Simulation summary

AgCu6 (R-3), (11-20) surface, 6.8 Å film / TM / vacuum work function: 4.5 eV